Computed values

KAu$_3$S$_2$ (#12)
functional: DFT (PBE)
volume per atom: 28.3 A^3/atom